First-principles data

compound & symmetry & functional & result \\
\hline
orthorhombic GeNiPr & Pnma & r2SCAN & phonon-limited resistivity at room temperature along the most conductive direction (r2SCAN) 98.52 micro-ohm cm \\
hexagonal GaNiPd$_{2}$Te$_{2}$ & P6$_{3}$/mmc & r2SCAN & phonon-limited resistivity at room temperature along the most conductive direction (r2SCAN) 22.72 micro-ohm cm; resistivity anisotropy ρ$_{max}$/ρ$_{min}$ (r2SCAN) 6.88; electrical resistivity due to phonon scattering at 77 K, calculated with Ziman's formula and the r2SCAN functional 6.18 micro-ohm cm; temperature coefficient of resistivity (TCR) due to electron-phonon scattering at room temperature, calculated with r2SCAN 0.349 % per K; Drude relaxation time at room temperature (r2SCAN) 9.3 fs; ħω_p (r²SCAN) 4.07 eV \\
CrV3N4 & P-6m2 & r2SCAN & phonon-limited resistivity at room temperature along the most conductive direction (r2SCAN) 9.79 micro-ohm cm; resistivity anisotropy ρ$_{max}$/ρ$_{min}$ (r2SCAN) 1.66; ρ$_{ph}$(77 K) from Ziman's resistivity formula 0.30 micro-ohm cm; temperature coefficient of resistivity (TCR) due to electron-phonon scattering at room temperature, calculated with r2SCAN 0.540 % per K; Drude relaxation time at room temperature (r2SCAN) 42.1 fs; ħω_p (r²SCAN) 2.96 eV \\
tetragonal CuGeMg & P4/nmm & r2SCAN & phonon-limited resistivity at room temperature along the most conductive direction (r2SCAN) 7.62 micro-ohm cm; resistivity anisotropy ρ$_{max}$/ρ$_{min}$ (r2SCAN) 1.79; electrical resistivity due to phonon scattering at 77 K, calculated with Ziman's formula and the r2SCAN functional 1.35 micro-ohm cm; temperature coefficient of resistivity (TCR) due to electron-phonon scattering at room temperature, calculated with r2SCAN 0.364 % per K; Drude relaxation time at room temperature (r2SCAN) 15.2 fs; ħω_p (r²SCAN) 6.00 eV \\
cubic Al$_{2}$LiNi & Fm$\bar{3}$m & r2SCAN & phonon-limited resistivity at room temperature along the most conductive direction (r2SCAN) 4.91 micro-ohm cm; resistivity anisotropy ρ$_{max}$/ρ$_{min}$ (r2SCAN) 1.00; electrical resistivity due to phonon scattering at 77 K, calculated with Ziman's formula and the r2SCAN functional 0.43 micro-ohm cm; temperature coefficient of resistivity (TCR) due to electron-phonon scattering at room temperature, calculated with r2SCAN 0.414 % per K; Drude relaxation time at room temperature (r2SCAN) 20.7 fs; ħω_p (r²SCAN) 6.94 eV \\
Ti2Be2C3 & P63/mmc & r2SCAN & phonon-limited resistivity at room temperature along the most conductive direction (r2SCAN) 26.28 micro-ohm cm \\
rhombohedral B$_{4}$CTi$_{3}$ & R$\bar{3}$m & r2SCAN & phonon-limited resistivity at room temperature along the most conductive direction (r2SCAN) 6.44 micro-ohm cm; resistivity anisotropy ρ$_{max}$/ρ$_{min}$ (r2SCAN) 1.09; electrical resistivity due to phonon scattering at 77 K, calculated with Ziman's formula and the r2SCAN functional 0.17 micro-ohm cm; temperature coefficient of resistivity (TCR) due to electron-phonon scattering at room temperature, calculated with r2SCAN 0.555 % per K; Drude scattering time τ at room temperature 53.5 fs; ħω_p (r²SCAN) 3.71 eV \\
cubic Au$_{2}$K & Fd$\bar{3}$m & r2SCAN & phonon-limited resistivity at room temperature along the most conductive direction (r2SCAN) 23.33 micro-ohm cm; resistivity anisotropy ρ$_{max}$/ρ$_{min}$ (r2SCAN) 1.00; electrical resistivity due to phonon scattering at 77 K, calculated with Ziman's formula and the r2SCAN functional 5.46 micro-ohm cm; temperature coefficient of resistivity (TCR) due to electron-phonon scattering at room temperature, calculated with r2SCAN 0.338 % per K; Drude relaxation time at room temperature (r2SCAN) 8.1 fs; ħω_p (r²SCAN) 5.08 eV \\
orthorhombic SiTaV & Pnma & r2SCAN & phonon-limited resistivity at room temperature along the most conductive direction (r2SCAN) 20.14 micro-ohm cm; resistivity anisotropy ρ$_{max}$/ρ$_{min}$ (r2SCAN) 1.69; electrical resistivity due to phonon scattering at 77 K, calculated with Ziman's formula and the r2SCAN functional 2.97 micro-ohm cm; temperature coefficient of resistivity (TCR) due to electron-phonon scattering at room temperature, calculated with r2SCAN 0.392 % per K; Drude relaxation time at room temperature (r2SCAN) 18.3 fs; ħω_p (r²SCAN) 3.25 eV \\
ScHfInN & P63mc & r2SCAN & phonon-limited resistivity at room temperature along the most conductive direction (r2SCAN) 8.84 micro-ohm cm; resistivity anisotropy ρ$_{max}$/ρ$_{min}$ (r2SCAN) 19.63; electrical resistivity due to phonon scattering at 77 K, calculated with Ziman's formula and the r2SCAN functional 1.55 micro-ohm cm; temperature coefficient of resistivity (TCR) due to electron-phonon scattering at room temperature, calculated with r2SCAN 0.409 % per K; Drude relaxation time at room temperature (r2SCAN) 25.4 fs; ħω_p (r²SCAN) 3.86 eV \\
cubic N$_{4}$Sc$_{3}$Zr & Pm$\bar{3}$m & r2SCAN & phonon-limited resistivity at room temperature along the most conductive direction (r2SCAN) 11.74 micro-ohm cm; resistivity anisotropy ρ$_{max}$/ρ$_{min}$ (r2SCAN) 1.00; electrical resistivity due to phonon scattering at 77 K, calculated with Ziman's formula and the r2SCAN functional 0.45 micro-ohm cm; phonon-limited TCR at room temperature 0.523 % per K; Drude relaxation time at room temperature (r2SCAN) 16.9 fs; ħω_p (r²SCAN) 4.96 eV \\
tetragonal Os$_{5}$Ti$_{6}$Zn & P4/mmm & r2SCAN & phonon-limited resistivity at room temperature along the most conductive direction (r2SCAN) 11.31 micro-ohm cm; resistivity anisotropy ρ$_{max}$/ρ$_{min}$ (r2SCAN) 1.60; electrical resistivity due to phonon scattering at 77 K, calculated with Ziman's formula and the r2SCAN functional 1.39 micro-ohm cm; temperature coefficient of resistivity (TCR) due to electron-phonon scattering at room temperature, calculated with r2SCAN 0.391 % per K; Drude relaxation time at room temperature (r2SCAN) 50.8 fs; ħω_p (r²SCAN) 2.73 eV \\
cubic GaLi$_{2}$Pd & F$\bar{4}$3m & r2SCAN & phonon-limited resistivity at room temperature along the most conductive direction (r2SCAN) 8.81 micro-ohm cm; resistivity anisotropy ρ$_{max}$/ρ$_{min}$ (r2SCAN) 1.00; electrical resistivity due to phonon scattering at 77 K, calculated with Ziman's formula and the r2SCAN functional 1.46 micro-ohm cm; temperature coefficient of resistivity (TCR) due to electron-phonon scattering at room temperature, calculated with r2SCAN 0.370 % per K; Drude relaxation time at room temperature (r2SCAN) 9.6 fs; ħω_p (r²SCAN) 7.60 eV \\
Na3CaAg8 & R3m & r2SCAN & phonon-limited resistivity at room temperature along the most conductive direction (r2SCAN) 7.83 micro-ohm cm; resistivity anisotropy ρ$_{max}$/ρ$_{min}$ (r2SCAN) 1.21; electrical resistivity due to phonon scattering at 77 K, calculated with Ziman's formula and the r2SCAN functional 1.73 micro-ohm cm; temperature coefficient of resistivity (TCR) due to electron-phonon scattering at room temperature, calculated with r2SCAN 0.344 % per K; Drude relaxation time at room temperature (r2SCAN) 18.8 fs; ħω_p (r²SCAN) 5.60 eV \\
hexagonal B$_{6}$HfSc$_{2}$ & P6/mmm & r2SCAN & phonon-limited resistivity at room temperature along the most conductive direction (r2SCAN) 8.40 micro-ohm cm; resistivity anisotropy ρ$_{max}$/ρ$_{min}$ (r2SCAN) 1.52; electrical resistivity due to phonon scattering at 77 K, calculated with Ziman's formula and the r2SCAN functional 0.45 micro-ohm cm; phonon-limited TCR at room temperature 0.538 % per K; Drude relaxation time at room temperature (r2SCAN) 19.7 fs; ħω_p (r²SCAN) 5.12 eV \\
tetragonal B$_{4}$Pa & P4/mbm & r2SCAN & phonon-limited resistivity at room temperature along the most conductive direction (r2SCAN) 17.40 micro-ohm cm; resistivity anisotropy ρ$_{max}$/ρ$_{min}$ (r2SCAN) 1.28; ρ$_{ph}$(77 K) from Ziman's resistivity formula 1.68 micro-ohm cm; temperature coefficient of resistivity (TCR) due to electron-phonon scattering at room temperature, calculated with r2SCAN 0.499 % per K; Drude relaxation time at room temperature (r2SCAN) 25.2 fs; ħω_p (r²SCAN) 3.09 eV \\